{"compound": "Ce3Ni4Si4", "space_group": "I4/mmm", "system": "He interstitial (He_i)", "method": "r²SCAN", "interstitial helium binding energy [eV]": -0.94, "excess volume of the cell with one added He atom over the pristine cell [Å^3]": 11.7, "change in total magnetic moment of the cell on adding one He atom [μB]": -0.07}
{"compound": "AcCuO2", "space_group": "R-3m", "method": "r2SCAN+rVV10", "magnetic moment per atom [μB per atom]": 0.00}
{"compound": "chalcopyrite BCuTe2", "method": "HSE06", "calculated Eg (direct) [eV]": 1.89, "D_calc [g/cm^3]": 6.32, "formation energy ΔEcp relative to the most competing phases [meV atom⁻¹]": 108}
{"compound": "+2% strained surface with H-Si(NH)-O-Si(O)-OCH3 dimers", "method": "VASP (PBE, initial state)", "N 1s chemical shift [eV]": -0.84, "right-atom Si 2p core level shift [eV]": 0.79}